DFT results

crystal	symmetry	functional	ΔE_f [eV atom⁻¹]	expt.
antiperovskite InLa3O	Pm-3m	DFT-r2SCAN	-1.60	-
Mg2AlC	P-3m1	r²SCAN+rVV10	-0.05	-
InMg2	I4/mmm	DFT-PBEsol	-0.08	-
SbAsO3	Pbca	r²SCAN+rVV10	-1.36	-
SnSbTe4	P-3m1	r²SCAN+rVV10	-0.12	-
CuY2O2	I4/mmm	DFT-PBEsol	-2.35	-
BaTeSe6	R-3	r²SCAN+rVV10	-0.54	-
InS	R3m	r²SCAN+rVV10	-0.69	InS (Pnnm): formation enthalpy = -138.1 kJ/mol (298.15 K)
In2AcLa5	I4/mmm	DFT-r2SCAN	-0.36	-
Pt3Cs2Te2Se2	R3m	DFT-PBE	-0.67	-
antiperovskite InSc3C	Pm-3m	DFT-r2SCAN	-0.81	-
Be2KF5	P321	r²SCAN+rVV10	-3.45	-
BiAgTe2	R-3m	r²SCAN+rVV10	-0.18	-
NiCuAl2	Fm-3m	DFT-r2SCAN	-0.47	-
AlGa2Sb3	Imm2	DFT-r2SCAN	-0.24	-
TlSbS2	R-3m	vdW-DF-cx	-0.36	-